Computed values

HSE predicts that hexagonal SrSn<sub>2</sub>P<sub>2</sub> (P6<sub>3</sub>/mmc) has a calculated E<sub>g</sub> (direct) of 1.32 eV. r2SCAN+U predicts that trigonal Gd<sub>2</sub>Ge<sub>2</sub>WSiO<sub>12</sub> (P312) has a calculated E<sub>g</sub> (direct) of 2.30 eV. r2SCAN+U predicts that tetragonal Cs<sub>3</sub>NiO<sub>4</sub> (I-42m) has a calculated E<sub>g</sub> (direct) of 0.68 eV. HSE gives monoclinic Cs<sub>2</sub>PbSn (C2/c) a calculated E<sub>g</sub> (direct) of 1.41 eV. HSE gives orthorhombic AcCuS<sub>2</sub> (Cmc2<sub>1</sub>) a calculated E<sub>g</sub> (direct) of 1.01 eV. HSE predicts that cubic Tl<sub>3</sub>TaS<sub>4</sub> (P-43m) has a calculated E<sub>g</sub> (direct) of 4.20 eV. As measured, Tl3TaS4 (I-43m) has an optical gap of 2.6 eV (optical transmittance edge). r2SCAN+rVV10 gives CdPoO3 (Pnma) a calculated E<sub>g</sub> (direct) of 3.52 eV. r2SCAN+U predicts that Cs3NiO2(CO3) (P-1) has a calculated E<sub>g</sub> (direct) of 1.61 eV.